r2SCAN+rVV10 run on C21H14N2O2 [P-1] finished: per-atom electron population of the occupied N(2p) states = 2.7, occupied N 2p band centre relative to the VBM = -5.89 eV
r2SCAN+rVV10 run on triclinic C14H14CuN8O12 [P-1] finished: incompressibility = 24 GPa